Calculated properties

HSE06 predicts that FeSbO$_{4}$ in #109 has a calculated bandgap of 2.79 eV.
HSE06 gives Na$_{2}$ICl$_{3}$ in #194 a calculated bandgap of 2.38 eV.